DFT results

Compound  Symmetry  Functional  Modulus of elasticity in shear [GPa]  Young's modulus [GPa]  ν  Density ρ [g/cm3]  Incompressibility K [GPa]  Universal anisotropy index A^U  measured
C30H30Gd2N2O16  P-1, no. 2  r2SCAN+rVV10  9.4  25.0  0.33  2.08  17.6  9.1  -
intermetallic Mg2PdZn3  R-3m, no. 166  r2SCAN  56.8  142  0.25  6.09  93.0  0.21  -
Ruddlesden-Popper Ba2O4Pb  I4/mmm, no. 139  r2SCAN  47.5  123  0.29  7.29  96.6  0.18  density 7.34 g/cm³ (tetragonal)
intermetallic Sc3Ni8Zn  R3m, no. 160  r2SCAN  66.9  176  0.32  7.16  160  0.30  -